Calculated properties

According to HSE12s, the (1 1 0) surface plane of CdMgTe₂ (Pmc2₁) (film 4.0 angstroms in thickness) has a calculated electronic band gap of 3.13 eV.
At the HSE06 level, a freestanding sheet of MoZnF₆ (C2/m) (2-layer stack) shows a calculated electronic band gap of 2.25 eV.
At the rev-vdW-DF2 level, the (1 0 0) surface plane of CrW₃B₄ (Imm2) (film 7.7 angstroms in thickness) shows a calculated electronic band gap of 0.00 eV.
At the HSE06 level, a (11-20)-oriented film of InAu₂SbBi₂ (thickness ≈ 9 Å, indices referred to the ordered cell) shows a calculated electronic band gap of 0.00 eV.
At the HSE06 level, a (110)-oriented film of ZnW₂Ti₃ (approximately 9 Å thick, with Hf on the outermost Ti sites) shows a calculated electronic band gap of 0.00 eV.
At the r2SCAN level, Zr₃Sc₂C₄ (C2/m) shows a calculated electronic band gap of 0.00 eV.
According to HISS, Y₄CSn₂ (I4/mmm) has a calculated electronic band gap of 0.00 eV.
According to HSE06, BiIn3S6 (P21/m) has a calculated electronic band gap of 2.33 eV.
At the HSE06 level, the (1 0 0) surface plane of CoFe₅Mn₂ (I4mm) (film 7.9 angstroms in thickness) shows a calculated electronic band gap of 0.00 eV.
At the HSE06 level, the (11-20) surface plane of CuNiCo₂ (P3m1) (film 7.4 angstroms in thickness) shows a calculated electronic band gap of 0.00 eV.
At the PBEsol level, the (1 0 1) surface plane of InZn₂Hf₃ (P4/mmm) (film 11.7 angstroms in thickness) shows a calculated electronic band gap of 0.00 eV.
According to HSE06, Al₃Ti₄ (Cmmm) has a calculated electronic band gap of 0.00 eV.
At the PBEsol level, CoTa (P6₃/mmc) shows a calculated electronic band gap of 0.00 eV.
At the HSE06 level, the (0 1 0) surface plane of AlPd₂Sr (Pmmn) (film 13.7 angstroms in thickness) shows a calculated electronic band gap of 0.00 eV.
At the r2SCAN level, LiCsTeBr₄Cl₂ (C2) shows a calculated electronic band gap of 2.91 eV.
At the HISS level, the (1 1 0) surface plane of Ni₂PdPtFe₂ (P4/mmm) (film 11.1 angstroms in thickness) shows a calculated electronic band gap of 0.00 eV.
At the HSE06 level, Ag₂CuFr₃Sb₂ (C2/m) shows a calculated electronic band gap of 1.72 eV.
According to HSE06, the (001) surface of FeBi2F8 (C2/m) (8.8 Å film) has a calculated electronic band gap of 3.03 eV.
At the HSE06 level, SrLaAgSTe2 (Cmcm) shows a calculated electronic band gap of 1.60 eV.
At the HSE06 level, the (0 1 0) surface plane of TaTi₂Zr₃N₆ (C2/m) (film 9.4 angstroms in thickness) shows a calculated electronic band gap of 0.00 eV.
At the r2SCAN+rVV10 level, the (1 0 0) surface plane of TaSr₂RbO₅ (Immm) (film 8.0 angstroms in thickness) shows a calculated electronic band gap of 2.86 eV.
According to BEEF-vdW, the (1 0 0) surface plane of Ru₂YbSi₂ (I4/mmm) (film 8.3 angstroms in thickness) (remark: 4f levels left out) has a calculated electronic band gap of 0.00 eV.
According to HSE06, a (10-10)-oriented film of GaF₃ (approximately 7 Å thick, with H on the outermost F sites) has a calculated electronic band gap of 7.10 eV.
At the HSE06 level, ZnCoMn₂ (F-43m) shows a calculated electronic band gap of 0.00 eV.
According to r2SCAN0, SnSe₂ (Fdd2) has a calculated electronic band gap of 3.24 eV. In the lab, SnSe2 (P-3m1) shows a band gap of 1.03 eV (n-type).
At the HSE06 level, the (1 0 0) surface plane of Al₄InAs₃Sb₂ (C2) (film 9.4 angstroms in thickness) shows a calculated electronic band gap of 1.27 eV.
According to LDA, Ni₄CuTi (R3m) has a calculated electronic band gap of 0.00 eV.
According to rev-vdW-DF2, Al₂Ga₃Sb₅ (C2) has a calculated electronic band gap of 0.56 eV. In the lab, Al0.4Ga0.6Sb (alloy, F-43m) shows a band gap of 1.16 eV (300 K, cast ingot, p-type 8.6e17 to 2.8e18 cm-3, optical).
At the BEEF-vdW level, AlLaSi₂ (P-3m1) shows a calculated electronic band gap of 0.00 eV.
At the HSE06 level, a (11-20)-oriented film of Pd₂PtTe₆ (~10 Å slab cut parallel to the {10-10} planes of the hexagonal parent structure) shows a calculated electronic band gap of 0.00 eV.
At the TM level, Sr2Ag (C2/m) shows a calculated electronic band gap of 0.00 eV.
At the HSE06 level, the (0 1 0) surface plane of Si₃CSn₂ (Cm) (film 3.8 angstroms in thickness) shows a calculated electronic band gap of 1.19 eV.